First-principles data

Q: What does PBEsol on r2SCAN+rVV10 geometries give for a slab model of the orthorhombic Pca21 ZrO$_2$ (001) surface (free-standing, 6 cation layers) (polar axis c, 1×2 cell, with 2 × (OH⁻ added on the positive face and H⁺ added on the negative face), doped with 1 Mg for Zr and 1 O vacancy per 53 Å² cell, dopants in the outermost cation layer at the polarization's positive face) (remark: not checked against measurements; the doped film is only metastable; includes a lasting rearrangement of the host)?
A: The Mg solution energy with rocksalt MgO as source and monoclinic ZrO$_2$ as sink is 0.356 eV per Mg.